Within RPBE//rev-vdW-DF2, the reaction RuOF4(g) + 3 H2(g) → Ru(s) + H2O(g) + 4 HF(g) (remark: this method missed its lab check, putting depositions too far uphill) is found to have an electronic reaction energy of -4.59 eV, a reaction free energy with each gas at 1 bar (200 °C) of -5.01 eV, a reaction free energy with each gas at 1 bar (300 °C) of -5.18 eV and a reaction free energy with each gas at 1 bar (400 °C) of -5.35 eV.